First-principles data

ωB97M(2)//PBE0-D3(BJ) gives the gas-phase reaction AuMe3(SMe2) → AuMe3 + Me2S (remark: this method missed its lab check) a bond dissociation enthalpy at 298 K of 125.5 kJ/mol.
ωB97M(2)//PBE0-D3(BJ) gives the gas-phase reaction Fe(guan)2 → Fe(guan) + guan (guan: N,N'-diisopropyl-2-dimethylamidoguanidinato) (remark: not checked against measurements; a ground state's spin is unsure) a bond dissociation enthalpy at 298 K of 418.8 kJ/mol.
CCSD(T)//PBE0-D3(BJ) gives the gas-phase reaction TiCl(NH2)3 → Ti(NH2)3 + Cl a bond dissociation enthalpy at 298 K of 443.4 kJ/mol.
ωB97M-V//PBE0-D3(BJ) gives the gas-phase reaction AlMe2(iPr-amd) → AlMe2 + iPr-amd (iPr-amd: N,N'-diisopropylacetamidinato) (remark: not checked against measurements) a bond dissociation enthalpy at 298 K of 516.9 kJ/mol, a ΔG (298 K, 1 bar) of 457 kJ/mol, a ΔG (500 K, 1 bar) of 416 kJ/mol and a ΔG (700 K, 1 bar) of 374 kJ/mol.